[PET-OMat-S (machine-learned potential)] Ti2Sn2SSe7 [P1], neutral Sn vacancy (next to 6 Se), 36-atom cell, from the pure elements (remark: doubtful: it includes the strain energy of another functional's geometry): formation energy = 2.0 eV
[PBEsol] (110)-oriented GaCoIrSc surface [No. 216], 8.6 Å film: mean distance to the nearest neighbour = 2.543 Å, distance between the film's outermost nuclei = 6.815 Å, shortest distance between two atoms = 2.451 Å
[HSE06] (001)-oriented NiScP surface [No. 62], 14.0 Å film: work function = 2.7 eV
[mBEEF] (110)-oriented ZnIrMnTi surface [No. 216], 4.2 Å film (remark: doubtful): density of states within about 0.2 eV of the Fermi level = 0.739 states/eV per atom, spin polarisation near the Fermi level = -40.87 %, largest spin moment on one atom = 3.949 μB
[PET-OMAD-S (machine-learned potential)] Al4InScN6 [No. 8]: transverse speed of sound in a polycrystal = 4.401 km/s, elastic Debye temperature = 641.9 K
[HSE12] ordered Si0.5Sn0.5 [No. 82]: computed widest gap near the Fermi level = 1.174 eV, computed gap between filled and empty levels = 1.174 eV
[r²SCAN+rVV10] (100)-oriented CrBa2O3F surface [No. 129], 7.9 Å film: largest spin moment on one atom = 2.459 μB
[r2SCAN] Pt5Mg2As2 [No. 123]: volume = 17 Å³ per atom
[LDA] PdMg3 [No. 194]: density of states within about 0.2 eV of the Fermi level = 0.448 states/eV per atom
[r²SCAN+SOC] Ga3AlZnPd3Sr2 [No. 8]: computed band gap = 0.0 eV
[HISS] Al2Ga5N7 [No. 44], As dopant on a N site (site 4 of 4), 7.14% As: computed widest gap near the Fermi level = 2.732 eV, computed gap between filled and empty levels = 2.732 eV
[HSE06] Pt3NiAl5 [P3m1], neutral Ni interstitial, 36-atom cell, from the pure elements (remark: doubtful: it includes the strain energy of another functional's geometry): formation energy = -1.3 eV
[r²SCAN+D3(BJ)] (0001)-oriented Rh3Ta surface [No. 194], 6.6 Å film: density of states within about 0.2 eV of the Fermi level = 1.036 states/eV per atom
[SevenNet-0 (machine-learned potential)] Pt5Nb4Ge5 [No. 1], neutral O interstitial, 28-atom cell, from the pure elements: formation energy = -1.7 eV
[SOGGA11] Mn4CrW [No. 216], Cu dopant on a Cr site, 1 in 4: substitution energy = 0.5 eV
[PBEsol] MgAg3Zn3 [P63/m]: lowest optical phonon at the zone centre (negative if imaginary) = 70.85 cm⁻¹
[PBEsol] Ga6CoBa [No. 123]: bulk modulus = 75 GPa
[r2SCAN] NiAlMo8W2 [No. 2]: density of states within about 0.4 eV of the Fermi level = 0.790 states/eV per atom, shear modulus (Hill average) = 103.3 GPa, Young's modulus (Hill average) = 272.5 GPa, energy of mixing from WMo4Al and WMo4Ni in the C2/m structure = 7.099 meV/atom, Poisson's ratio (Hill average) = 0.319, longitudinal speed of sound in a polycrystal = 5.924 km/s
[r²SCAN+SOC] MoNb7 [No. 123], neutral Mo on the Nb site (site 2 of 4), 32-atom cell, Nb-rich (remark: doubtful: it includes the strain energy of another functional's geometry): formation energy = 0.1 eV
[r2SCAN] (11-20)-oriented CrLiSe2 surface [No. 164], 10.9 Å film: surface energy = 0.9 J/m²
[PET-OMat-S (machine-learned potential)] ordered K0.5Na0.5C [No. 62], Rb dopant on a K site, 1 in 8: substitution energy = 0.2 eV
[HISS] (010)-oriented BiPdCuSe3 surface [No. 19], 11.9 Å film: computed smallest direct gap = 1.170 eV
[TASK] CsBiNb2O7 [Pmc21], neutral O interstitial, 44-atom cell: computed widest gap near the Fermi level = 3.054 eV, computed gap between filled and empty levels = 3.054 eV
[r2SCAN] Co3Se4O10Cl2 [No. 12], In dopant on a Co site (site 1 of 2), 1 in 6: lattice constant a = 7.301 Å, lattice constant b = 14.09 Å, lattice constant c = 5.875 Å, mean distance from the doped site to its 4 nearest neighbours = 2.191 Å, change in volume per atom = 2.406 %